First-principles data

Compound & Symmetry & System & Theory & Remark & Ga 2p binding energy shift with respect to the corresponding site in the pristine bulk [eV] & Ga 2p XPS chemical shift vs. the mean of all gallium sites in the defect-free crystal [eV] & Initial-state contribution to the Ga 2p core-level shift relative to the same site in the perfect crystal [eV] & Screening contribution to the Ga 2p binding-energy shift with respect to the corresponding site in the pristine crystal [eV] \\
\hline
β-Ga$_{2}$O$_{3}$ & C2/m & Hf$_{Ga}$-O$_{i}$ pair, charge +1, on the Ga site with 6 O at 1.94 to 2.07 Å and the O site with 3 Ga at 1.84 to 1.94 Å, atom: Ga with 5 O at 1.82 to 2.05 Å, 2.1 Å from the defect & r2SCAN ΔSCF & such values missed their lab check, which had only other elements & 0.77 & 0.82 & 0.74 & 0.03 \\